Computed values

When an O atom (in C4H10AlO; bonded to C and Al, and to Hf of the surface) of the adsorbed product of the step O-H* + AlMe2(OiPr) → O-AlMe(OiPr)* + CH4 on amorphous HfO2 with 6.7 OH per nm² (coverage 0.84 per nm²) is calculated with r2SCAN+rVV10 (remark: one small patch, and a learned potential made the glass; the product may have lower forms), the O-C bond distance is 1.44 Å, the O-Al bond distance is 1.82 Å, the d(O–Hf_surf) is 2.19 Å and the height h above the top non-H atom of the adsorbate-free slab is -0.9 Å. We ran PBEsol at r2SCAN's lattice on Al on Si's site next to interstitial O in 4H-SiC (space group P63mc) (4H polytype, charge 0, Cs symmetry) and found that its length of the defect's O-C bond is 1.373 Å. We ran r2SCAN+rVV10 on an O atom (in C2H5O; bonded to C, and to Si of the surface) of reacted Si(OEt)4 (split into C6H15FO3Si (with F from the slab, with no bond to the surface) and C2H5O (on Si)) on F-terminated Si(100)-(2×1) (one F per dimer atom) (adsorbate coverage of 0.85 per nm²) (remark: other products may be lower) and found that its O-C bond distance is 1.44 Å, its d(O–Si_surf) is 1.62 Å and its height h above the top non-H atom of the adsorbate-free slab is 0.0 Å. When an O atom (bonded to C; one of 2 alike) of intact adsorbed CoCp(CO)2 on clean (100) surface of germanium with p(2×2) ordering of buckled dimers (adsorbate coverage of 0.78 per nm²) is calculated with r2SCAN+rVV10, the O-C bond distance is 1.14 Å and the height h above the top non-H atom of the adsorbate-free slab is 2.6 Å.